Computed values

At the r²SCAN+U+rVV10 level, As1 Cl6 K1 Ni1 (space group #149) shows an electron effective mass in the ab plane of 20 m0 and a me*[001] of 17 m0.